Computed values

crystal	space group	system	functional	remark	result
TiC	Fm-3m	dissolved Ca, rich limits set by the pure elements or spontaneous vacancies, ignoring other compounds	optB86b-vdW on r2SCAN geometries	the same calculation in r2SCAN missed its lab check; this route is in doubt	equilibrium activation energy Q for diffusion via Ti vacancies in the Ti-rich limit, measured from its lowest-energy site 8.08 eV; activation energy for Ti-vacancy-mediated diffusion at equilibrium under C-rich conditions, referenced to the most stable site 7.22 eV
interstitial O near the interface of amorphous HfO2 on amorphous InGaZnO4	-	0.8 Å into the amorphous InGaZnO4 from interface 2, bonded to 1 Hf + 1 In + 1 O at charge +1, bonded to 1 Ga + 2 Hf at charge -2	HSE06 hybrid DFT	one site in one model; a metastable level; the glass itself may hold the carrier; includes a wider rearrangement of the stack; the defect moves or rebonds away from this site; not converged with the cell's size; its depth differs with its charge; this method missed its lab check; includes rebonding	vertical charge transition level above the VBM of amorphous InGaZnO$_{4}$ (charge -1 → -2) 3.60 eV; lattice relaxation energy following the vertical -1 → -2 transition 1.90 eV; mass-weighted atomic displacement on charge capture or emission, ΔQ (-1/-2) 24.6 amu^½ Å
wurtzite ZnO	P63mc	Ru on Zn's site, charge 0, spin 2, about Cs symmetry, nucleus: Ru with 4 O at 2.08 to 2.21 Å, part of the defect and with the most spin	PBEsol on HSE06 geometries	-	Voronoi spin population of the atom 3.111 electrons
a single S adatom on Re(0001)	-	-	r2SCAN+rVV10	this method missed its lab check on barriers	minimum activation energy for surface diffusion by hopping 0.519 eV
OH-functionalized amorphous SiO$_{2}$ at 4.1 OH/nm²	-	etch step (*O)3SiF + CF2(g) → (*O)2SiF-CF2-*O (CF2 inserting into the Si-O back bond), initial bond lengths at the reacting Si: Si–F 1.58, Si–O 1.60, 1.61 and 1.63 Å, cleaved bond 1.60 Å, 1.45 nm² supercell	transition-state theory on HSE06-D3(BJ)//r2SCAN+rVV10 with a ωB97M-V cluster correction	r2SCAN+rVV10 missed its lab check on barriers; one patch of a glass that a learned potential made; one site of one small amorphous model; the reference surface relaxed to a lower form; the surface is metastable, as it has a lower form	log10 of the elementary-step rate per free surface site in s⁻¹ from the gas at p = 1 Torr and T = 25 °C -11.9; log10 of the elementary-step rate per free surface site in s⁻¹ from the gas at p = 1 Torr and T = 250 °C -6.5; log10 of the elementary-step rate per free surface site in s⁻¹ from the gas at p = 1 Torr and T = 600 °C -3.5; base-10 logarithm of the first-order rate constant in s⁻¹ for reaction of the adsorbed reactant at 25 °C -2.7
ordered Hf$_{0.5}$Zr$_{0.5}$O$_{2}$	Pc	Sc$_{\mathrm{Hf}}$-Si$_{\mathrm{Hf}}$ complex, polar orthorhombic phase, Hf and Zr in alternate (001) planes, charge -1, atom: Si with 4 O at 1.65 to 1.69 Å, part of the defect	r2SCAN meta-GGA	-	ground-state Bader charge of Si 3.15 e
amorphous In-Ga oxide (In:Ga = 1:5)	-	O atom (bonded to 2 In and 1 Ga; 2.90 Å from the defect) at an O vacancy holding two H (charge +2; as one H on metal and a hydroxyl; the missing O was bonded to 1 In and 2 Ga; nearest metals Ga at 1.8 Å, Ga at 1.9 Å, In at 2.5 Å, Ga at 3.2 Å and Ga at 3.6 Å)	LAK on r2SCAN geometries	such values missed their lab check; a learned potential made the glass; the sign means little, as η is near 1	C_Q(¹⁷O) 4.48 MHz
SiCl$_{3}$ adsorbed on an IrSi(011) slab (axes b < a < c), Si-terminated and precovered with 10.2 P per nm²	-	periodic surface cell of 1.57 square nanometres	RPBE//rev-vdW-DF2	the same calculation in rev-vdW-DF2 missed its lab check on clean surfaces; the surface itself rearranges; an adsorbed state may be short-lived	formation energy w.r.t. HCl(g) + SiH$_{4}$(g) + H$_{2}$(g) -1.89 eV; E$_{ads}$ − E$_{ads}$(clean surface), positive if weaker 0.79 eV
amorphous Ga2O3	-	O atom (bonded to 3 Ga; 2.59 Å from the defect) at an O vacancy holding one H (charge -1; as H on metal; the missing O was bonded to 3 Ga; nearest metals Ga at 1.5 Å, Ga at 1.8 Å, Ga at 2.2 Å, Ga at 3.3 Å and Ga at 3.4 Å)	r2SCAN meta-GGA	such values missed their lab check; a learned potential made the glass; metals trap two of the electrons	C_Q(¹⁷O) 5.70 MHz; quadrupole asymmetry parameter η 0.04
hexagonal La2O3	P-3m1	C on O's site, net spin 1 μB at charge +5 and 0 μB at charge +4, in a metastable form at charge +4	r2SCAN meta-GGA	one charge is never the lowest (negative U); an unsure charge correction; such values missed their lab check	emission FWHM at 0 K for electron capture in charge state +5 0.49 eV
NiSi	Pnma	P migration by the interstitial mechanism, at rest P takes a site of Si and pushes that atom out, at the highest saddle for diffusion in three dimensions, P next to 4 Si and 5 Ni, host Si displaced off the lattice sites	r2SCAN meta-GGA	rough, from a coarse k-mesh	trace of the relaxation volume tensor 19.3 Å^3
amorphous indium zinc oxide with an atomic In:Zn ratio of 5:1	-	In atom (with a share of the trapped electrons; neighbours O at 2.09, 2.17, 2.17 and 2.17 Å; nearest metal In at 2.87 Å; 2.67 Å from the defect) at interstitial H (charge -1; as a hydroxyl; nearest metals Zn at 2.5 Å, Zn at 2.6 Å, In at 2.7 Å, In at 2.7 Å and In at 2.8 Å)	r2SCAN ΔSCF	not checked against measurements; a learned potential made the glass; it may ionize in a larger cell; metals trap two of the electrons, and in HSE06 such forms are almost never as stable as charge +1; without the cell's charged background, about 0.2 eV higher per unit of positive charge	In 3d core-level shift (CLS) from the mean In binding energy in the pristine film -0.37 eV
clean Mo(110)	-	ordered monolayer of the thiol C6HF5S (R-SH → RS* + ½ H2, R = pentafluorophenyl), 2.86 molecules/nm², 1 per cell	rev-vdW-DF2	this kind of calculation missed its lab check; such changes were mostly too negative; a packing with broken molecules is lower, so the layer may not last	ΔΦ 0.09 eV
monoclinic ZrO2	P21/c	Cr on Zr's site, charge -1, spin 3/2, about C1 symmetry, nucleus: Zr with 7 O at 2.05 to 2.27 Å, 3.12 Å from the atom with the most spin	r2SCAN on HSE06 geometries	hardly checked against measurements for such a metal; the isotropic part lacks core polarization; in a test radical the isotropic part was over 25% off the all-electron value	anisotropic component (A∥ − A$_{iso}$)/2 of the ⁹¹Zr hyperfine tensor -0.37 MHz
hydroxylated monoclinic HfO2(-111), with 2.3 terminal OH, 2.3 bridging OH and 2.3 H2O per nm²	-	C atom (in C2H5Zn; bonded to 3 H and C) of the adsorbed product of the step O-H* + ZnEt2 → O-ZnEt* + C2H6, coverage 0.76 per nm²	r2SCAN ΔSCF on r2SCAN+rVV10 geometries	not checked against measurements; the product may have lower forms	C 1s binding energy shift vs. C bonded to 3 H and C in gas-phase DEZ -0.91 eV; initial-state part of the C 1s shift (relative to C bonded to 3 H and C in gaseous ZnEt2) 0.34 eV; ΔE$_{FS}$(C 1s) relative to C bonded to 3 H and C in gaseous ZnEt2 -1.25 eV
gas-phase dissociative electron attachment e⁻ + YCl2(NMe2) → YCl2⁻ + NMe2	-	-	r2SCAN-D4//ωB97X-D3(BJ)	not checked against measurements	thermodynamic threshold energy at 0 K 2.42 eV
ZB indium phosphide	-	B$_{\mathrm{In}}$-H$_{\mathrm{i}}$ complex, charge 0, spin 1/2, about C3v symmetry, nucleus: In with 4 P at 2.56 to 2.57 Å, 10.76 Å from the atom with the most spin, mean of 3 alike	PBEsol on HSE06 geometries	this charge is never the stable one	Voronoi spin population of the atom 0.002 electrons
amorphous gallium zinc oxide with an atomic Ga:Zn ratio of 2:1	-	O atom (bonded to 1 Ga and 3 Zn; 3.27 Å from the defect) at interstitial H (charge +1; as a hydroxyl; nearest metals Ga at 2.4 Å, Zn at 2.4 Å, Ga at 2.6 Å, Ga at 3.1 Å and Ga at 3.3 Å)	HSE06 on r2SCAN geometries	such values missed their lab check; a learned potential made the glass	C_Q(¹⁷O) -3.63 MHz
Hf–O bond cleavage by H$_{3}$PO$_{4}$ in the hafnium silicate cluster model Hf(OSiH$_{3}$)$_{2}$(OH)-OSiH$_{3}$ in aqueous solution	-	+3 explicit H₂O, c(etchant) = 1 mol/L, metal first coordinates the entering group, alternative to the most favorable path found	PBE0-D3(BJ)/SMD//B3LYP-D4	this method missed its lab check; rough, as a constrained structure stands in for a saddle; the metal has fewer neighbors than in many solids, so may react far more easily than its film; the metal may hold too few waters; ωB97M-V's barriers on metals are below measured ones; forms with a further bridge, which can be much lower, were left out	Gibbs free energy barrier at 25 °C (largest rise from the reactants or any preceding minimum) 61.4 kJ/mol
gas-phase dissociative electron attachment e⁻ + SiF3(iPr-amd) → SiF3 + iPr-amd⁻	-	iPr-amd: N,N'-diisopropylacetamidinato	r2SCAN-D4//ωB97X-D3(BJ)	not checked against measurements	thermodynamic threshold energy at 0 K 2.68 eV
clean Cu(111)	-	surface Cu atom (bonded to 9 Cu, and to C of the adsorbate; level with the adsorbate-free surface's top heavy atom) beside the adsorbed product of the step C5H5* → C5H4* + H* (earlier: Cp is adsorbed alone), surface coverage 1.14 nm⁻²	r2SCAN ΔSCF on r2SCAN+rVV10 geometries	its lab check passed, but had no case like this; the product may have lower forms	BE(Cu 2p3/2) relative to the Fermi edge with single-line experimental calibration 932.81 eV; binding energy offset of the copper 2p3/2 photoemission peak from the substrate's own peak 0.00 eV; ΔBE_initial(Cu 2p3/2) vs. substrate peak -0.02 eV; Cu 2p3/2 XPS shift due to final-state effects, measured from the substrate's own peak 0.02 eV
cadmium-doped GaAlAs$_{2}$ (P-4m2) containing 6.8×10²⁰ cm⁻³ of substitutional Cd_Ga (6.25% of that sublattice)	-	ordered alloy, neutral dopants in a periodic supercell, undoped r2SCAN lattice parameters, without SOC	LAK on r2SCAN geometries	not checked against measurements	free holes per dopant 1
formation of 2 SiH$_{3}$* from Si$_{2}$H$_{6}$* on Ru(0001) with acac preadsorbed at an areal density of 2.5 nm⁻²	-	1.59 nm² cell, acac: acetylacetonate	RPBE//rev-vdW-DF2	any barrier to entering the layer is left out; the top lies below the separated reactants or products	transition-state energy referenced to the vapor-phase reactant -2.80 eV
Si(OH)(CH$_{3}$)(OSiH$_{3}$)$_{2}$ + S(O)$_{2}$(OH)(OOH) reaction yielding Si(OH)(OCH$_{3}$)(OSiH$_{3}$)$_{2}$ + H$_{2}$SO$_{4}$ in water	-	solutes in molecular (undissociated) form, 1 M in pure water, implicit solvation only	LC-ωPBE-D3(BJ)/SMD//B3LYP-D4	checked against only a few measurements	change in Gibbs energy on reaction at 25 °C -347.1 kJ/mol
2H-MoSe2	P63/mmc	vanadium (V, which isn't a vacancy) on Mo's site	r2SCAN+rVV10	-	Bader charge on V for defect charge state q = 0 1.33 e; Bader charge on V for defect charge state q = -1 1.31 e
SiH3 adsorbed on Si-terminated Mo3Si(110) precovered with 3.0 CO per nm²	-	1.35 nm² cell	rev-vdW-DF2	this method missed its lab check on clean surfaces	ΔE$_{f}$ [SiH$_{4}$(g)/H$_{2}$(g) reference] -1.17 eV; E$_{ads}$ − E$_{ads}$(clean surface), positive if weaker 0.01 eV
amorphous phase of In-Ga-Zn-O with 2:1:1 cation stoichiometry	-	In atom (bonded to 5 O; to 6 O without the defect; 2.13 Å from the defect) at an O vacancy with one H 2.6 Å away (charge -1; as H on metal; the missing O was bonded to 2 In and 2 Zn; the metals nearest to the vacant site are Zn at 1.6 Å, In at 1.9 Å, In at 2.1 Å, Zn at 2.5 Å and Zn at 3.5 Å)	HSE06 on r2SCAN geometries	such values missed their lab check, which had only other elements; a learned potential made the glass; metals trap two of the electrons, and in HSE06 such forms are almost never as stable as charge +1	¹¹⁵In quadrupolar coupling constant C_Q -137 MHz
titanium trialuminide (Al$_{3}$Ti)	I4/mmm	randomly distributed Ti_Al substitutional defects, D022 structure, 12.0 per 100 lattice sites (16% of the Al sites), ferromagnetic starting moments	DFT (PBEsol)	from only two cells; relaxed without spin	N(E$_{F}$) 0.75 states/(eV atom)
LaCl$_{3}$(10$\bar{1}$0) facet	-	reaction La* + 3 Cl* + N2H4(g) → La vacancy + LaCl3(N2H4)(g) at a top La atom (originally bonded to 8 Cl), in-plane supercell area: 1.96 nm2	r2SCAN+rVV10	not checked against measurements	energy of the overall reaction per atom removed 3.59 eV
tungsten disilicide (WSi$_{2}$)	I4/mmm	V_W–Cl complex, Cl coordination: 5 Si, incl. E$_{f}$(V_W) vs. elemental W, Cl source: HCl, H$_{2}$ released	r2SCAN meta-GGA	not checked against measurements; vacancy energies converge slowly with the cell's size in this crystal	heat of solution without zero-point correction 7.01 eV; E$_{sol}$ (with ZPE) 7.02 eV
Al$_{3}$Ni$_{2}$	P$\bar{3}$m1	Be in solid solution, chemical-potential range limited by precipitation of the pure elements or by vacancies forming spontaneously, without other compounds as competing phases	optB86b-vdW on r2SCAN geometries	the same calculation in r2SCAN missed its lab check; this route is in doubt	equilibrium activation energy Q for diffusion via Ni vacancies in the Ni-rich limit, measured from its lowest-energy site 5.85 eV; activation energy for Al-vacancy-mediated diffusion at equilibrium under Ni-rich conditions, referenced to the most stable site 2.85 eV; activation energy for Ni-vacancy-mediated diffusion at equilibrium under Al-rich conditions, referenced to the most stable site 2.80 eV; equilibrium activation energy Q for diffusion via Al vacancies in the Al-rich limit, measured from its lowest-energy site 4.94 eV
P migration along the Σ5 (310)[001] symmetric tilt grain boundary in fcc Ir	-	-	r2SCAN meta-GGA	this method missed its lab check	barrier to phosphorus migration by an interstitial or interstitialcy mechanism along [001] 1.61 eV; barrier to phosphorus migration by an interstitial or interstitialcy mechanism along [1$\bar{3}$0] 1.64 eV